{"formula": "In2GeS4", "sg": "I-4m2", "xc": "LAK", "calculated band gap [eV]": 0.00}